DFT results

Task: estimate the PET-OMAD-S+D3(BJ) (machine-learned potential) result for Pd substituting for Cu in stannite Cu2HgSiTe4 (I-42m) (1 in 8).
Answer: substitution energy 0.1 eV

Task: estimate the optPBE-vdW result for an Ag atom occupying a Bi lattice site (Ag<sub>Bi</sub>) in A15 Nb<sub>3</sub>Bi (1 of 8 replaced).
Answer: substitution energy 1.3 eV

Q: What does PBEsol give for Ta substituting for Ti in TiMo4 (R-3m) (1 in 7)?
A: The substitution energy is 0.2 eV.

Q: What does r2SCAN give for Mn substituting for Ir (8-fold site) in Hf4Ir3Cu (I4/mmm) (1 in 12) (remark: doubtful)?
A: The substitution energy is 1.8 eV.

Task: estimate the PBEsol result for a vanadium atom occupying a Hf lattice site (6-fold site) in Hf<sub>3</sub>Co<sub>4</sub>Ge<sub>2</sub>Si<sub>2</sub> (C2/m) (1 of 9 replaced).
Answer: substitution energy 1.6 eV

Q: What does r2SCAN give for a Ta atom occupying a Sc lattice site (Ta<sub>Sc</sub>) in CaScTiPt<sub>2</sub> (I-4m2) (1 of 5 replaced)?
A: The substitution energy is 1.1 eV.

Task: estimate the r2SCAN+SOC result for a Zn atom occupying an Al lattice site (Zn<sub>Al</sub>) (site 1 of 3) in Ga<sub>3</sub>Al<sub>3</sub>P<sub>5</sub>Sb (P3m1) (1 of 9 replaced) (remark: doubtful: it includes the strain energy of another functional's geometry).
Answer: substitution energy 0.3 eV

Q: What does r2SCAN give for Hf substituting for Zr in Y3Zr3TaN8 (R-3m) (1 in 12) (remark: doubtful: two programs disagree under PBEsol)?
A: The substitution energy is -0.1 eV.

Q: What does r2SCAN+rVV10 give for a P atom occupying a Se lattice site (P<sub>Se</sub>) in Cu<sub>3</sub>NbSeTe<sub>3</sub> (R3m) (1 of 4 replaced) (remark: doubtful: it includes the strain energy of another functional's geometry)?
A: The substitution energy is 1.4 eV.

Q: What does r2SCAN give for W substituting for Sc in ScTa2Al4 (I4/mmm) (1 in 4)?
A: The substitution energy is 2.8 eV.

Task: estimate the PBEsol result for a Sr atom occupying a K lattice site (Sr<sub>K</sub>) in CsK<sub>2</sub>ScP<sub>2</sub>O<sub>8</sub> (P-3m1) (1 of 4 replaced).
Answer: substitution energy 0.8 eV

Task: estimate the HSE06 result for a Hf atom occupying a La lattice site (Hf<sub>La</sub>) (13-fold site) in La<sub>3</sub>Zn<sub>2</sub> (I4/mmm) (1 of 15 replaced) (remark: doubtful: it includes the strain energy of another functional's geometry).
Answer: substitution energy 1.0 eV

Q: What does r2SCAN give for a N atom occupying an O lattice site (N<sub>O</sub>) (site 3 of 7) in La<sub>2</sub>Zr<sub>2</sub>GeO<sub>9</sub> (C2/m) (1 of 18 replaced)?
A: The substitution energy is 5.0 eV.

Task: estimate the r2SCAN result for a P atom occupying a B lattice site (P<sub>B</sub>) in Ba<sub>2</sub>Pd<sub>6</sub>BAs (R-3m) (1 of 4 replaced).
Answer: substitution energy -1.3 eV

Q: What does PBEsol give for an Al atom occupying a Mg lattice site (Al<sub>Mg</sub>) in MgCd<sub>2</sub>Hg<sub>2</sub>S<sub>5</sub> (I-4m2) (1 of 5 replaced)?
A: The substitution energy is 0.9 eV.

Q: What does WC give for a Sb atom occupying a Ti lattice site (Sb<sub>Ti</sub>) (site 1 of 2) in Cu<sub>2</sub>Ti<sub>3</sub>O<sub>8</sub> (C2/m) (1 of 6 replaced) (remark: not the ground state; doubtful: it includes the strain energy of another functional's geometry)?
A: The substitution energy is 5.7 eV.

Q: What does BEEF-vdW give for a Sb atom occupying a Ge lattice site (Sb<sub>Ge</sub>) (site 2 of 3) in ordered Sn<sub>0.375</sub>Ge<sub>0.625</sub> (Fmm2) (1 of 20 replaced) (remark: doubtful: it includes the strain energy of another functional's geometry)?
A: The substitution energy is 0.1 eV.

Q: What does optB88-vdW give for a S atom occupying an As lattice site (S<sub>As</sub>) in In<sub>3</sub>AlP<sub>2</sub>As<sub>2</sub> (Cmm2) (1 of 8 replaced) (remark: doubtful: it includes the strain energy of another functional's geometry)?
A: The substitution energy is -0.2 eV.

Task: estimate the rev-vdW-DF2 result for a Ba atom occupying a Sr lattice site (Ba<sub>Sr</sub>) in ordered Sr<sub>0.125</sub>Ca<sub>0.875</sub> (Fm-3m) (1 of 4 replaced) (remark: doubtful: it includes the strain energy of another functional's geometry).
Answer: substitution energy 0.1 eV

Task: estimate the MACE-MPA-0 (machine-learned potential) result for a W atom occupying a Cr lattice site (W<sub>Cr</sub>) in A15 Cr<sub>3</sub>Ge (1 of 24 replaced).
Answer: substitution energy 0.7 eV

Q: What does HSE06 give for a Ti atom occupying a Ca lattice site (Ti<sub>Ca</sub>) (next to 6 Ge) in CaInGe (P6<sub>3</sub>/mmc) (1 of 12 replaced) (remark: doubtful: it includes the strain energy of another functional's geometry)?
A: The substitution energy is 2.9 eV.

Q: What does PET-OMat-S (machine-learned potential) give for a Pb atom occupying a Zr lattice site (Pb<sub>Zr</sub>) in LaZrN<sub>2</sub> (R-3m) (1 of 7 replaced)?
A: The substitution energy is 5.7 eV.

Q: What does HSE06 give for a Zn atom occupying a Ge lattice site (Zn<sub>Ge</sub>) in dinickel germanide (Ni<sub>2</sub>Ge) (P6<sub>3</sub>/mmc) (1 of 12 replaced)?
A: The substitution energy is 0.4 eV.

Q: What does AM05 give for Co substituting for Ru in Ru2NiB2 (P4/mbm) (1 in 16) (remark: doubtful: it includes the strain energy of another functional's geometry)?
A: The substitution energy is 0.1 eV.

Q: What does HSE06 give for a Si atom occupying a Ga lattice site (Si<sub>Ga</sub>) in In<sub>3</sub>GaP<sub>2</sub>Sb<sub>2</sub> (P1) (1 of 4 replaced) (remark: doubtful: it includes the strain energy of another functional's geometry)?
A: The substitution energy is 1.5 eV.

Task: estimate the PBEsol result for an Ag atom occupying a Mg lattice site (Ag<sub>Mg</sub>) in CaMgScIn (F-43m) (1 of 8 replaced).
Answer: substitution energy -0.5 eV

Q: What does optB88-vdW give for H substituting for N (site 6 of 6) in HfZr4NbN6 (P3m1) (1 in 18) (remark: doubtful: it includes the strain energy of another functional's geometry)?
A: The substitution energy is 2.3 eV.

Q: What does PBEsol give for Li substituting for Zn (site 3 of 3) in Mg3Cd2Zn3O8 (Pm) (1 in 6)?
A: The substitution energy is 1.1 eV.

Task: estimate the AM05 result for an Au atom occupying a Co lattice site (Au<sub>Co</sub>) in FeCoNiGa (I-4m2) (1 of 8 replaced) (remark: doubtful: it includes the strain energy of another functional's geometry).
Answer: substitution energy 1.0 eV

Task: estimate the HSE06 result for a vanadium atom occupying a Mn lattice site in manganese monoboride (MnB) (I4<sub>1</sub>/amd) (1 of 16 replaced) (remark: doubtful: it includes the strain energy of another functional's geometry).
Answer: substitution energy -1.6 eV

Q: What does MS0 give for a Hg atom occupying an In lattice site (Hg<sub>In</sub>) (site 2 of 2) in In<sub>3</sub>AlAs<sub>2</sub>Sb<sub>2</sub> (Amm2) (1 of 12 replaced) (remark: doubtful: it includes the strain energy of another functional's geometry)?
A: The substitution energy is 0.8 eV.

Q: What does r2SCAN give for a Mn atom occupying a Si lattice site (Mn<sub>Si</sub>) (next to 3 Ge and 1 Sn) in Sn<sub>5</sub>Ge<sub>4</sub>Si<sub>3</sub> (P3m1) (1 of 9 replaced) (remark: doubtful)?
A: The substitution energy is 0.6 eV.